Computed values

formula & space group & functional & result \\
\hline
LaCoIrSi2 & I-4m2 & DFT-r2SCAN & average volume per atom 16.9 Å³ per atom \\
hexagonal BaAlSi & P-6m2 & DFT-r2SCAN & Ba-site Vzz -1.34 ×10²¹ V/m²; (Vxx − Vyy)/Vzz at the Ba site 0.00; magnitude of e²qQ/h at the Ba site 7.62 MHz; position of the highest-frequency peak in the barium NQR spectrum 3.81 MHz; Al-site Vzz 0.48 ×10²¹ V/m²; (Vxx − Vyy)/Vzz at the Al site 0.00 \\
InPO4 & I-4 & DFT-r2SCAN & mh* (ab plane) 6.0 mₑ; hole eff. mass (c direction) 11 mₑ \\
tetragonal BaPtIn3 & P4/nmm & DFT-r2SCAN & Ba-site Vzz 3.95 ×10²¹ V/m²; (Vxx − Vyy)/Vzz at the Ba site 0.00; magnitude of e²qQ/h at the Ba site 22.5 MHz; position of the highest-frequency peak in the barium NQR spectrum 11.3 MHz \\